First-principles data

Task: estimate the DD-PBE0 result for one added water molecule (whole or as two hydroxyls) in amorphous InGaZnO4 (at a site beside a void where it rests at charge 0 as two hydroxyls, with O bonded to Ga at 1.87 Å, In at 2.23 Å, and O bonded to Zn at 1.99 Å, In at 2.12 Å) (remark: a learned potential made the glass; not checked against measurements, and a related check on crystals missed; one site in one model).
Answer: energy of the dissociated state (two OH groups) relative to the molecular state -0.21 eV